Ce2TaPO8 (Cm, monoclinic) | DFT (PBE) | highest spin magnetic moment among all atomic sites: 0.886 μB
palladium iridium silicide (PdIrSi) (P-62m, hexagonal) | vdW-DF | DOS within ~0.2 eV of E_F: 0.592 states/eV per atom
Sc2CO (P-6m2) | DFT-LDA | formation energy: -1.97 eV/atom
LaLuAl2O6 (Pmma), Pmma order with 33% unlike pairs | PBE+D3(BJ) (remark: doubtful: it includes the strain energy of another functional's geometry) | configurational energy (Imm2 ordering taken as zero): 5.472 meV/atom
SnGe3Se4 (Pm, monoclinic), [010] axis strained uniaxially by -3.6% | GW (G0W0 from PBE) | calculated E_g: 0.70 eV
SnWO5 (Pmc21) | r2SCAN+SOC | volume per atom: 15.8 Å³/atom
GeSi3O8 (C2, monoclinic) | DFT (PBEsol) | volume per atom: 14.7 Å³/atom
PbCdI4 (R-3m) | PBE+D3(BJ) | average electron effective mass: 0.42 m_0
scandium indium nitride (Sc2InN3) (P-3m1, trigonal), [0001] axis strained uniaxially by +1% | r2SCAN meta-GGA | hole effective mass m_h* harmonically averaged over directions: 0.420 m_0 | ΔE vs. the undeformed cell: 1.340 meV/atom | uniaxial stress (tension positive): 3.664 GPa
spinel titanium disulphide, 8 GPa | DFT (PBE) | a: 9.414 Å | crystal density: 3.566 g/cm^3 | mean NN distance: 2.390 Å | min. S–1NN distance: 2.390 Å | maximum distance from S to its first-shell neighbors: 2.390 Å | volumetric change: -11.89 %; vs experiment: TiS2 (C6, P-3m1) at ambient pressure: density = 3.27 g/cm³
C14 TaMn2 | DFT (PBEsol) (remark: doubtful) | net spin moment: 0.07 Bohr magnetons per atom
bismuth antimonate (BiSbO4) (Cmmm, orthorhombic), [010] axis strained uniaxially by +2.4% | RPBE+D3 | calculated E_g: 0.84 eV
barium tantalum niobium oxide (BaTaNb2O6) (Amm2, orthorhombic) | DFT-LDA | DOS within ~0.2 eV of E_F: 0.326 states/eV per atom
Pr-Al-Sn compound PrAlSn (I4_1md, tetragonal), -3% equibiaxial strain in (001) | SevenNet-0 (machine-learned potential) | volume per atom: 25.6 Å³/atom
CaBaO4 (P21/c) | MACE-MPA-0+D3(BJ) (machine-learned potential) | shear modulus (VRH average): 29.79 GPa | Hill-averaged Young's modulus: 80.39 GPa | highest Gamma-point phonon wavenumber of the calculated cell: 907.9 cm^-1 | Hill-averaged Poisson ratio: 0.349 | polycrystalline longitudinal sound velocity: 5.443 km s⁻¹ | v_t (polycrystal): 2.620 km s⁻¹
tungsten(IV) sulfide (WS2) (P6_3/mmc, hexagonal), +2.4% biaxial (0001) strain at constant perpendicular cell length | PET-MAD-S 1.6+D3(BJ) (machine-learned potential) | ΔE vs. the undeformed cell: 21.39 meV/atom | average in-plane normal stress (+ tensile, − compressive): 7.680 GPa
Cr2MoCN2 (Amm2), at 4 GPa | rev-vdW-DF2 | calculated E_g: 0.00 eV
hafnium zirconium oxide (HfZr2O6) (Immm, orthorhombic), 4.5 GPa | DFT (PBEsol) | a: 3.552 Å | unit-cell edge length b: 5.024 Å | unit-cell parameter c: 10.66 Å | crystal density: 7.980 g/cm^3 | mean NN distance: 2.168 Å | min. Zr–1NN distance: 2.179 Å
Ag-Cu-In compound AgCu2In (F-43m, cubic), 2 GPa | DFT (PBE) | DOS within ~0.2 eV of E_F: 0.273 states/eV per atom | average band velocity magnitude at E_F: 12.72 10⁵ m/s
HgCdSeTe (Pmm2, orthorhombic) | DFT (PBEsol) | lowest optical-branch frequency at the BZ center (negative for an imaginary mode): 24.44 cm^-1
strontium lanthanum ruthenium oxide (Sr2LaRuO6) (R-3, rhombohedral), -1.5% equibiaxial strain in (11-20) | DFT (PBE) (remark: doubtful) | hole effective mass m_h* harmonically averaged over directions: 3.467 m_0
SiGe (C2/c), at 2 GPa | MS2 (remark: doubtful) | average electron effective mass: 0.26 m_0
Ag-Cu-Sn compound AgCu2Sn (F-43m, cubic) | DFT (PBE) | DOS within ~0.2 eV of E_F: 0.233 states/eV per atom | average band velocity magnitude at E_F: 11.38 10⁵ m/s
TaWC2 (R-3m) | DFT-LDA | DOS within ~0.2 eV of E_F: 0.372 states/eV per atom | average band velocity magnitude at E_F: 7.451 10⁵ m/s
TiSi5N8 (I-4) | DFT (PBE) | volume per atom: 10.3 Å³/atom
In5PAs4 (Cm, monoclinic), -4.5% equibiaxial strain in (001) | AM05 (remark: doubtful: the gap is so narrow that the bands may be crossed or inverted) | calculated min. direct gap: 0.025 eV
Th-Co-Sn compound ThCoSn4 (Cmcm, orthorhombic) | DFT (PBEsol) (remark: doubtful: it relaxed to a cell whose proportions differ from the given one's by over 8%) | elastic Debye temperature θ_D: 208.4 K
AlBNSb (Cm) | rev-vdW-DF2 | DOS within ~0.2 eV of E_F: 0.306 states/eV per atom
SiSn (Cm) | DFT-LDA | volume per atom: 25.6 Å³/atom
brookite TiO2 (Pbca), +3% uniaxial strain along [010] | DFT (PBE) | calculated E_g: 2.34 eV; vs experiment: unstrained TiO2 (brookite, Pbca): band gap = 3.2 eV
bismuth monoselenide (BiSe) (P6_3/mmc, hexagonal) | PBE+D3(BJ) | crystal density: 8.941 g/cm^3 | mean NN distance: 3.052 Å | a: 3.832 Å | unit-cell parameter c: 8.412 Å | minimum Bi–neighbor distance d_min: 3.052 Å; vs experiment: BiSe (P-3m1): density = 7.98 g/cm³
gallium aluminum phosphide (Ga5AlP6) (P3m1, trigonal) | DFT (PBEsol) | hole effective mass m_h* harmonically averaged over directions: 0.229 m_0